Simulation summary

DFT-r2SCAN run on Al₂Cu [C2/c, #15] finished: electron-phonon coupling parameter = 0.385, electron mean free path at 300 K = 13.53 nm
DFT-PBEsol run on RhPt₃ [Pmmm, #47] finished: electron-phonon coupling parameter = 0.538, electron mean free path at 300 K = 4.494 nm
DFT-PBEsol run on CoZnSi [P2₁/m, #11], on the lattice of CoAlSi finished: electron-phonon coupling parameter = 0.246, electron mean free path at 300 K = 8.307 nm
DFT-PBEsol run on Nb3Cu [Cmmm], on the lattice of Nb3Pd finished: electron-phonon coupling parameter = 0.647, electron mean free path at 300 K = 4.266 nm
DFT-PBEsol run on NbVN₂ [Pmm2, #25], 1 + 1 superlattice (remark: doubtful) finished: electron-phonon coupling parameter = 0.097, electron mean free path at 300 K = 25.92 nm
DFT-r2SCAN run on TaVN2 [Pmma] finished: electron-phonon coupling parameter = 0.400, electron mean free path at 300 K = 5.732 nm
DFT-PBEsol run on Pd [Fm-3m] finished: electron-phonon coupling parameter = 0.329, electron mean free path at 300 K = 7.673 nm
DFT-PBEsol run on AuAg [Pmmn, #59] finished: electron-phonon coupling parameter = 0.194, electron mean free path at 300 K = 30.90 nm